DFT results

| Compound | Space group | Method | Result |
|---|---|---|---|
| monoclinic MgMoO3 | Cc | r²SCAN+U | calculated density 5.11 g/cc |
| trigonal Gd2OBr2 | P-3m1 | r²SCAN+rVV10 | calculated density 7.17 g/cc; formation energy ΔE_cp relative to the most competing phases 173 meV per atom; cohesive energy per atom 5.23 eV per atom; density of states at the Fermi level 0.08 per eV per atom |
| hexagonal MgCuZn | P63/mmc | r2SCAN meta-GGA | calculated density 5.64 g/cc; cohesive energy per atom 2.46 eV per atom; density of states at the Fermi level 0.268 per eV per atom |
| ZrPtSn | F-43m | r²SCAN+rVV10 | calculated density 10.45 g/cc; cohesive energy per atom 6.30 eV per atom |
| CsLi(N3)2 | P4/m | r2SCAN meta-GGA | calculated density 2.43 g/cc; formation energy ΔE_cp relative to the most competing phases 59 meV per atom; cohesive energy per atom 4.02 eV per atom |
| cubic Na3GdO3 | I4132 | r2SCAN meta-GGA | calculated density 4.06 g/cc; formation energy ΔE_cp relative to the most competing phases 76 meV per atom; cohesive energy per atom 4.45 eV per atom |
| tetragonal ZrRe2Si6 | I4/mmm | r2SCAN meta-GGA | calculated density 8.36 g/cc; formation energy ΔE_cp relative to the most competing phases 179 meV per atom; cohesive energy per atom 5.72 eV per atom; density of states at the Fermi level 0.28 per eV per atom |
| trigonal MnCuSeAt | P3m1 | r²SCAN+rVV10 | calculated density 6.43 g/cc; formation energy ΔE_cp relative to the most competing phases 65 meV per atom |